{"compound": "Ni3P-type GeTa3", "method": "DFT (r2SCAN)", "G [GPa]": 78, "modulus of elasticity [GPa]": 208}
{"compound": "BaO6Te2", "space_group": "Cmcm, orthorhombic", "method": "DFT (r2SCAN)", "G [GPa]": 38, "modulus of elasticity [GPa]": 100}
{"compound": "Bi2Pb5Te8", "space_group": "P-3m1, trigonal", "method": "r2SCAN+rVV10", "G [GPa]": 23, "modulus of elasticity [GPa]": 57}
{"compound": "Y2O2(O2)", "space_group": "C2/m", "method": "DFT (r2SCAN)", "G [GPa]": 48, "modulus of elasticity [GPa]": 131}